First-principles data

ferrous pseudobrookite (iron dititanate)
functional: DFT-HSE06
HSE06 bulk modulus: 190 GPa
elastic shear modulus μ at the HSE06 level: 68 GPa
E (HSE06): 182 GPa

lithium monoarsenide (P2$_{1}$/c)
functional: DFT-r2SCAN
net spin moment: 0.00 μB/atom

Mg$_{4}$V$_{2}$O$_{9}$ (P$\bar{3}$c1)
functional: r2SCAN+U
formation enthalpy: -2.74 eV per atom

Sc$_{3}$Co$_{8}$Sn (P3m1)
functional: DFT-r2SCAN
density ρ: 7.28 g/cm³
formation energy ΔE$_{cp}$ relative to the most competing phases: 27 meV/atom
cohesive energy E$_{c}$: 4.66 eV per atom
Fermi-level density of states: 0.74 per eV per atom

PrMnRhSi$_{2}$ (I$\bar{4}$m2)
functional: DFT-r2SCAN
atomic volume: 17.4 Å³/atom

HfPS (C2/m)
functional: DFT-HSE06
density ρ: 7.72 g/cm³
formation energy ΔE$_{cp}$ relative to the most competing phases: 118 meV/atom

scheelite-type potassium pertechnetate(101) (I4$_{1}$/a)
functional: DFT-r2SCAN
surface energy σ: 0.22 J m⁻²

Ag$_{3}$SbSe$_{2}$S$_{2}$ (C2)
functional: DD-r2SCANH with spin-orbit coupling
difference between the lowest direct and fundamental band gaps (E$_{dir}$ − E$_{g}$) in DD-r2SCANH: 0.00 eV